Computed values

r2SCAN gives intermetallic Rh4ZnAl5 in P4/mmm a C_abs/V of a small sphere in water (400–700 nm) of 18 μm²/μm³ and a C_abs/V of a small sphere in water (700–1350 nm) of 5.5 μm²/μm³.